compound; case; theory; remark; mean O-S ICOHP (added O bonded to 1 S) [eV]; mean O-S bond order ICOBI (added O bonded to 1 S)
monolayer MoS2, after adsorbing 8.6 O per nm²; 1.40 nm² cell; r2SCAN+rVV10; "a rebuilt layer, which a real surface needn't reach; from a provisional projection"; -14.27; 1.32